Computed values

With DFT-r2SCAN, we obtain for the O atom (of those within 4 Å) whose 1s level changes most at an O vacancy holding two H (charge 0) in InGaZnO4 (amorphous, low density, 5.53 g/cm³) (remark: such values missed their lab check; a learned potential made the glass; some sites aren't minima in HSE06; some sites include a lasting rearrangement of the glass) a site-averaged magnitude of C_Q for ¹⁷O (8 sites) of 4.09 MHz, a minimum magnitude of the ¹⁷O quadrupolar coupling constant C_Q over 8 sites of 2.35 MHz, a maximum magnitude of the ¹⁷O quadrupolar coupling constant C_Q over 8 sites of 5.72 MHz and a standard deviation (1σ) of the magnitude of the ¹⁷O quadrupolar coupling constant C_Q over 8 sites of 1.24 MHz.